Simulation summary

Formula & System & Functional & Remark & Net Pt growth per cycle (100 °C) [atoms/nm²] \\
\hline
two-step platinum thermal ALD on a Pt(111) substrate with a Pt(CH$_{3}$)$_{2}$(COD)–O$_{3}$ pulse sequence & doses: 10 Pa for 2 s then 100 Pa for 10 s, with 5 s purges, cod: 1,5-cyclooctadiene & a mean-field microkinetic model on rev-vdW-DF2 (worse than guessing on published processes) & this model missed its lab check; depends on steps whose barriers are unknown; the precursor already loosens a ligand as it lands; the model has no sink for the precursor's carbon, so any that stays limits growth; saturation is unsure, as dense layers rebuild the surface; no growth of Pt, with solid PtO2 favoured; that may be false, as this functional puts deposition too far uphill & 0.00 \\